Calculations on an O atom (bonded to 1 In, 1 Ga and 2 Zn; to 1 In, 1 Ga and 1 Zn without the defect; 3.73 Å from the defect) at an O vacancy holding two H (charge 0; as two H on metals; the missing O was bonded to 2 In, 1 Ga and 1 Zn; nearest metals Ga at 1.7 Å, Zn at 2.0 Å, In at 2.2 Å, In at 2.6 Å and Zn at 3.3 Å) in amorphous InGaZnO4 (cooled at 3 K/ps) with HSE06 on r2SCAN geometries (remark: such values missed their lab check; a learned potential made the glass) yield a C_Q (e²qQ/h) of ¹⁷O of -2.61 MHz.

Calculations on an O atom (bonded to 1 In and 2 Ga; 3.40 Å from the defect) at interstitial H (charge +1; as a hydroxyl; nearest metals Zn at 2.5 Å, In at 2.6 Å, Ga at 2.6 Å, In at 3.3 Å and Ga at 3.4 Å) in amorphous multicomponent oxide with In, Ga and Zn cations in a mole ratio of 4:2:3 with DFT-r2SCAN (remark: such values missed their lab check; a learned potential made the glass; includes a lasting rearrangement of the glass) yield a C_Q (e²qQ/h) of ¹⁷O of 6.06 MHz and a quadrupolar asymmetry parameter η_Q of 0.15.